Simulation summary

With rev-vdW-DF2, we obtain for solid Ag(C8H23Si3)(C11H20N2) (C8H23Si3 has SMILES CC[Si-]([Si](C)(C)C)[Si](C)(C)C, C11H20N2 has SMILES CC(C)(C)n1[c-][n+](C(C)(C)C)cc1) (molecular crystal, space group P-1, Z = 2 in the primitive cell) a mean bond length ⟨d(Ag–C)⟩ of 2.154 Å, a mean bond length ⟨d(Ag–Si)⟩ of 2.408 Å, a closest intermolecular H···H contact of 2.03 Å, a shortest intermolecular C···H distance of 2.67 Å, a shortest intermolecular Si···H distance of 3.28 Å and a shortest intermolecular Ag···C distance of 3.75 Å.